Calculated properties

## tetragonal TlYOSe (P4/nmm)
r2SCAN+rVV10 shifted to the HSE06 gap results
static index of refraction (electronic only): 2.96
high-frequency dielectric constant: 8.78
refractive index at a wavelength of 589 nm: 3.60
optical birefringence (λ → ∞): 0.185
589 nm birefringence: 0.504
direct-transition absorption onset at α = 1 × 10⁴ cm⁻¹: 1.89 eV

## Ba2AgCo3F12 (C2/m)
r2SCAN+U results
volume: 14.1 Å3/atom

## Rh4Ge3As (Pm)
r2SCAN results
maximum ρλ over the transport axes: 76.4 ×10⁻¹⁶ Ω m²

## Hf4GaSiC2 (P-6m2)
r2SCAN results
L* value: 75
CIELAB red-green coordinate a*: 2
yellowness (b*): 4
CIELAB chroma C*: 5

## NaLiFe2P2 (P4mm)
HSE06 results
calculated direct gap Eg^dir: 1.10 eV

## Sr2PdBi2 (C2/m)
r2SCAN+rVV10 results
Pd–Bi nearest-neighbor distance: 2.78 Å
Sr–Bi nearest-neighbor distance: 3.39 Å

## CdNp4O12 (C2/m), 237Np Mössbauer spectrum
r2SCAN results
mean IS (vs. NpAl₂): -48 mm/s

## Ti8Al3 (C2/m)
r2SCAN results
formation energy: -0.28 eV atom⁻¹

## tetragonal Cd₄MnSeS₄ (I4̄)
r2SCAN+rVV10 results
net magnetization: 0.00 Bohr magnetons per atom

## Sr2Pt4AuSn3 (P-4m2)
r2SCAN results
Sr 4d partial density of states at the Fermi level per eV per Sr atom: 0.36
Pt 5d partial density of states at the Fermi level per eV per Pt atom: 0.31
Au 5d partial density of states at the Fermi level per eV per Au atom: 0.12
Sn 5s partial density of states at the Fermi level per eV per Sn atom: 0.060
Sn 5p partial density of states at the Fermi level per eV per Sn atom: 0.53

## Sr2Cu6Sb5 (I4/mmm)
r2SCAN results
g(EF): 0.23 per eV per atom

## tetragonal NaInGeTe₄ (I4̄)
r2SCAN+rVV10 results
absolute value of the nuclear quadrupole coupling constant of indium: 179 MHz
maximum indium nuclear quadrupole resonance (NQR) frequency: 29.8 MHz
Vzz(Ge): 0.75 ×10²¹ V/m²
quadrupole asymmetry parameter for germanium: 0.00
absolute value of the nuclear quadrupole coupling constant of germanium: 3.54 MHz
maximum germanium nuclear quadrupole resonance (NQR) frequency: 0.590 MHz